Simulation summary

* In2AlCrTe6 [C2/c]: r2SCAN+rVV10 mean atomic volume 31 A^3/atom
* Ag2Au8Sb [P4/mmm, #123]: r²SCAN mean atomic volume 19 A^3/atom
* Tl2Ag2ZrSe4 [C2/m]: r2SCAN+rVV10 mean atomic volume 25 A^3/atom
* Ag6MnSe4 [I-42m, #121]: r²SCAN mean atomic volume 21 A^3/atom
* Tl2BaCeSe4 [P2/m, #10]: r2SCAN+rVV10 mean atomic volume 32 A^3/atom
* CaLa2VO6 [P21/c]: r2SCAN+U mean atomic volume 13 A^3/atom
* Ce2Pt3ZnSi4 [P-4m2]: r²SCAN mean atomic volume 18 A^3/atom
* GaAtCl [C2/m, #12]: r2SCAN+rVV10 mean atomic volume 35 A^3/atom